Computed values

compound  space group  case  method  remark  transition level above valence band (0/-1) [eV]  transition level below conduction band (0/-1) [eV]
SrS2  I4/mcm  F on S's site  DD-RSH-CAM  further charges may be stable  0.52  2.48